Calculated properties

## rhombohedral MgO3Pb (space group R-3), at 5 GPa
PET-OMAD-S+D3(BJ) (machine-learned potential) results
enthalpy relative to the R3c structure: 21.45 meV/atom